Calculated properties

* NiMgGe (space group #62): phonons alone in r²SCAN, at 300 K electron MFP at room temperature from r²SCAN 9.4 nm
* ordered Hf0.75Zr0.25N (space group #221): phonons alone in r²SCAN, at 300 K electron MFP at room temperature from r²SCAN 4.5 nm
* CuSe2 (space group #58): phonons alone in r²SCAN, at 300 K electron MFP at room temperature from r²SCAN 5.6 nm
* OsCrV4 (space group #65): phonons alone in r²SCAN, at 300 K electron MFP at room temperature from r²SCAN 15.6 nm
* HfZr4C5 (space group I4/mmm): phonons alone in r²SCAN, at 300 K electron MFP at room temperature from r²SCAN 20.3 nm
* Ba5TlI4 (space group #87): phonons alone in r²SCAN, at 300 K electron MFP at room temperature from r²SCAN 7.1 nm
* IrNi3Er4 (space group #25): phonons alone in r²SCAN, at 300 K electron MFP at room temperature from r²SCAN 5.1 nm
* Y4Se3 (space group Cmmm): phonons alone in r²SCAN, at 300 K electron MFP at room temperature from r²SCAN 3.9 nm
* Mo3B2 (space group P4/mbm): phonons alone in r²SCAN, at 300 K electron MFP at room temperature from r²SCAN 4.5 nm
* Pd3Te4 (space group #12): phonons alone in r²SCAN, at 300 K electron MFP at room temperature from r²SCAN 5.4 nm
* VTi5C5 (space group #12): phonons alone in r²SCAN, at 300 K electron MFP at room temperature from r²SCAN 5.7 nm
* PtRhSr6 (space group #163): phonons alone in r²SCAN, at 300 K electron MFP at room temperature from r²SCAN 12.1 nm
* Bi8Pd3Rh (space group #10): phonons alone in r²SCAN, at 300 K electron MFP at room temperature from r²SCAN 7.6 nm
* LaCu9Ga2 (space group I41/amd): phonons alone in r²SCAN, at 300 K electron MFP at room temperature from r²SCAN 4.9 nm
* Os7Er4Ge6 (space group #229): phonons alone in r²SCAN, at 300 K electron MFP at room temperature from r²SCAN 2.2 nm
* InMgHo (space group #189): phonons alone in r²SCAN, at 300 K electron MFP at room temperature from r²SCAN 23.9 nm